DFT results

crystal  space group  functional  electronic density of states near the Fermi level (within about 0.2 eV) [states/eV per atom]  average vF [10⁵ m/s]
AlCuCoTi  Pmm2  r²SCAN  0.713  3.306